crystal & space group & method & calculated band gap [eV] \\
\hline
ordered Cs$_{0.5}$Rb$_{0.5}$PaS$_3$ & P2$_1$/m, no. 11 & HSE06 & 2.7 \\